Computed values

rhombohedral HgAsP (R3m), (11-20) surface plane, film thickness 8.7 Å | HISS+SOC | electron affinity (EA) 4.62 eV
cubic rubidium rhenium chloride Rb2ReCl6 (Fm-3m), (111) surface plane, film thickness 5.7 Å | hybrid DFT (HSE06) (remark: not the ground state) | electron affinity (EA) 3.44 eV
monoclinic Sr6S5Se (C2/m), (010) surface plane, film thickness 19.1 Å | DFT (PBEsol) | electron affinity (EA) 2.16 eV
CuAlSeTe (Cc), (010) surface, 8.2 Å film | DFT (r2SCAN) | electron affinity (EA) 3.94 eV
monoclinic KICl2 (C2/c), (001) surface plane, film thickness 4.3 Å | DFT (PBEsol) | electron affinity (EA) 3.67 eV
orthorhombic silver selenide Ag2Se (Pnma), (010) surface plane, film thickness 9.6 Å | rVV10 | electron affinity (EA) 4.60 eV
rhombohedral scandium silver telluride ScAgTe2 (R3m), (11-20) surface plane, film thickness 8.4 Å | DFT (r2SCAN) | electron affinity (EA) 4.21 eV
orthorhombic ordered Hg0.6Zn0.4Te (Imm2), (100) surface plane, film thickness 8.9 Å | r2SCAN+D3(BJ) | electron affinity (EA) 3.90 eV
monoclinic lead palladium chloride Pb2PdCl6 (P2_1/c), (001) surface plane, film thickness 12.1 Å | rev-vdW-DF2 | electron affinity (EA) 4.89 eV
monoclinic tin platinum sulfide Sn2PtS6 (C2/m), 2D slab, 2 ML | DFT (LDA) | electron affinity (EA) 5.13 eV
Zn5S2SeTe2 (Cm), (010) surface, 6.0 Å film | HSE12 (remark: doubtful: the step to a band edge, which was taken from another method's bands, may not hold here) | electron affinity (EA) 3.24 eV
rhombohedral AlGaAsSb (R3m), (11-20) surface plane, film thickness 8.4 Å | DFT (LDA) | electron affinity (EA) 4.15 eV
rhombohedral potassium lanthanum bromide K3LaBr6 (R-3), (11-20) surface plane, film thickness 12.4 Å | SOGGA | electron affinity (EA) 2.87 eV
rubidium silver niobium sulfide Rb2AgNbS4, (010)-cut slab, about 14 Å thick, with oxygen in place of the outermost sulfur | DFT (PBEsol) | electron affinity (EA) 2.31 eV
Ga2BN3 (Imm2), (100) surface, 7.4 Å film | vdW-DF2 | electron affinity (EA) 4.01 eV
orthorhombic InCaClBr2 (Cmcm), (100) surface plane, film thickness 8.5 Å | DFT (LDA) | electron affinity (EA) 3.28 eV